MgHg2S3 (Cm) / N12 / volume 24.4 Å³/atom
NbNiSi (P4/nmm), (100) surface, 5.3 Å film / r2SCAN+rVV10 / work function 4.44 eV